Computed values

LiPaTcBi (F-43m) was studied in hybrid DFT (HSE06), where its magnetization M equals 0.0 μ_B/atom.
Fe3Ni2Pd6Si2 (I-43m) was studied in DFT (r2SCAN), where its magnetization M equals 0.9 μ_B/atom.
Within DFT (r2SCAN), ZrNb3In2C2 (P3m1) is found to have a magnetization M of 0.0 μ_B/atom.
Within r2SCAN+rVV10, AgCuZnAlSe4 (I-4) is found to have a magnetization M of 0.0 μ_B/atom.
Mo3SBr3 (R-3) was studied in DFT (r2SCAN), where its magnetization M equals 0.0 μ_B/atom.
GeAs2 (Pnma) was studied in r2SCAN+rVV10, where its magnetization M equals 0.0 μ_B/atom.
Within r2SCAN+rVV10, LiSiBS4 (I-4) is found to have a magnetization M of 0.0 μ_B/atom.
Within hybrid DFT (HSE06), Ba4In6O13 (Iba2) is found to have a magnetization M of 0.0 μ_B/atom.
ordered Na1.5Li1.5SbF6 (Ia-3d) was studied in rev-vdW-DF2, where its magnetization M equals 0.0 μ_B/atom.
Ca2Ti3O8 (C2/m) was studied in DFT (r2SCAN), where its magnetization M equals 0.0 μ_B/atom.
Sr2Cu7O9 (P2/m) was studied in hybrid DFT (HSE06), where its magnetization M equals 0.0 μ_B/atom.
Within r2SCAN+rVV10, HgIn4Br5 (P4/m) is found to have a magnetization M of 0.0 μ_B/atom.
Within DFT (r2SCAN), PdSn2O6 (P4_2/mnm) is found to have a magnetization M of 0.0 μ_B/atom.
Pt5Ga3 (Cmmm) was studied in DFT (r2SCAN), where its magnetization M equals 0.0 μ_B/atom.
Within r2SCAN+rVV10, Mg3GeTe4 (R-3m) is found to have a magnetization M of 0.0 μ_B/atom.
Ti3O4(TeO3)2 (P-1) was studied in hybrid DFT (HSE06), where its magnetization M equals 0.0 μ_B/atom.
PbO (Ibam) was studied in DFT (r2SCAN), where its magnetization M equals 0.0 μ_B/atom.
Within DFT (r2SCAN), Mg3GeN (Pm-3m) (remark: the magnetic order is undecided) is found to have a magnetization M of 0.0 μ_B/atom.
Within r2SCAN+rVV10, MgBe2P2 (P-3m1) is found to have a magnetization M of 0.0 μ_B/atom.
SrGe2O5 (Pbam) was studied in DFT (r2SCAN), where its magnetization M equals 0.0 μ_B/atom.
NaPd3Hg5 (P4/nmm) was studied in DFT (r2SCAN), where its magnetization M equals 0.0 μ_B/atom.
CuCd2AlTe4 (I-4) was studied in r2SCAN+rVV10, where its magnetization M equals 0.0 μ_B/atom.
Zr3BeB3N (R3m) was studied in DFT (r2SCAN), where its magnetization M equals 0.0 μ_B/atom.
GaS (R-3m) was studied in r2SCAN+rVV10, where its magnetization M equals 0.0 μ_B/atom.
D03 Fe3Ni was studied in DFT (r2SCAN), where its magnetization M equals 2.3 μ_B/atom.
Within r2SCANh, β-ZnMoO4 is found to have a magnetization M of 0.0 μ_B/atom.
Li2IrAg (Fm-3m) was studied in DFT (r2SCAN), where its magnetization M equals 0.0 μ_B/atom.
Within DFT (r2SCAN), Sc2SnS5 (C2/m) is found to have a magnetization M of 0.0 μ_B/atom.
CaTi2NbIn2 (P4/mmm) was studied in DFT (r2SCAN), where its magnetization M equals 0.0 μ_B/atom.
BiInO3 (Pna2_1) was studied in r2SCANh, where its magnetization M equals 0.0 μ_B/atom.
Within DFT-PBEsol, PrCr2Si2C (P4/mmm) (remark: 4f moments left out; the magnetic order is undecided) is found to have a magnetization M of 0.2 μ_B/atom.
Within DFT (r2SCAN), RuPtAl2 (P2_1) is found to have a magnetization M of 0.0 μ_B/atom.